Computed values

compound  case  functional  remark  ⁷⁵As isotropic hyperfine coupling constant a_iso [MHz]  axial hyperfine interaction parameter b for ⁷⁵As (where A∥ = a + 2b) [MHz]
GaAs  vacant Ga site, charge -2, spin 1/2, about C3v symmetry, nucleus: As with 4 Ga at 2.45 to 2.48 Å, 4.03 Å from the atom with the most spin, mean of 3 alike  DD-PBE0 on HSE06 geometries  sensitive to the k-mesh; the isotropic part lacks core polarization  21.3  16.8